Calculated properties

Q: What does r2SCAN+rVV10 with HSE06 band edges give for P2₁/c La₂SiO₅(100)/Cmcm AgCuS(001)?
A: The valence band step from AgCuS to La₂SiO₅ is -2.45 eV and the conduction band step from AgCuS to La₂SiO₅ is 2.66 eV.

Task: estimate the r2SCAN+rVV10 with HSE06 band edges result for I41/a BaWO4(001) on F-43m InP(100).
Answer: valence band step from InP to BaWO₄ -3.78 eV and conduction band step from InP to BaWO₄ 1.05 eV

Task: estimate the r2SCAN+rVV10 with HSE06 band edges result for Pn3̄m SiC₂N₄(110)/F4̄3m BAs(110).
Answer: valence band step from BAs to SiC₂N₄ -2.10 eV and conduction band step from BAs to SiC₂N₄ 1.71 eV

Task: estimate the r2SCAN+rVV10 with HSE06 band edges result for R-3c AlF3(10-11) on P-6m2 GaSe(0001).
Answer: valence band step from GaSe to AlF₃ -8.42 eV and conduction band step from GaSe to AlF₃ 0.542 eV